Calculated properties

According to LDA, rutile-type TiO2 ((101) film at +3% biaxial strain, space group P1, the ideal rutile cell's axes, single domain at 0 K and fixed strain) (remark: the same calculation in r2SCAN+rVV10 missed its lab check; seems to include a switch that may be irreversible; r2SCAN+rVV10 missed a lab check of how strain shifts anatase's soft mode; undoped rutile TiO2 comes out much too soft) has a through-thickness polarization induced by a 1 MV/cm field (polarity with the stronger response) of 30.65 μC/cm2 and a stored energy density at an out-of-plane field of 1 MV/cm in the softer direction of 10.42 J/cm³.

At the r²SCAN+rVV10 with PBEsol's Born charges and ε∞ level, SrTiO3 in its perovskite form ((001)-oriented film under -2% biaxial strain, space group I4cm, pseudocubic axes with a ≤ b, single domain, 0 K, constant strain) (remark: this method missed its lab check; the cell is polar, so this may be a frozen ferroelectric's response; r2SCAN+rVV10 missed a lab check of how strain shifts anatase's soft mode; omits the quantum motion that keeps real SrTiO3 non-polar) shows a through-thickness polarization induced by a 1 MV/cm field (polarity with the stronger response) of 6.79 μC/cm2 and a stored energy density at an out-of-plane field of 1 MV/cm in the softer direction of 3.84 J/cm³.